monoclinic Pt-Co-Al compound PtCoAl3 (P2_1/m) by r²SCAN -> mean bond length at the Co site for 11-fold coordination 2.562 Å
monoclinic Pd-Co-Au-In compound PdCo2AuIn6 (Pm) by r²SCAN -> mean bond length at the Co site for 11-fold coordination 2.822 Å